{"formula": "H-terminated Si(100)-(2×1) (initially one H per dimer atom) with 3.4 H atoms per nm² replaced by Cl", "case": "recoil ejection of Cl from the surface, kick along the outward normal to the Cl atom, which has 1 Cl-Si bond to the surface and is outermost, 1.18 nm² cell at 0 K, one trajectory after a recoil of 5.028 eV", "xc": "r²SCAN molecular dynamics", "kinetic energy of Cl along the surface normal at t = 10.18 fs [eV]": 4.07, "kinetic energy of Cl along the surface normal at t = 22.56 fs [eV]": 2.73, "kinetic energy of Cl along the surface normal at t = 37.96 fs [eV]": 1.64, "kinetic energy of Cl along the surface normal at t = 55.56 fs [eV]": 0.97, "kinetic energy of Cl along the surface normal at t = 79.76 fs [eV]": 0.61}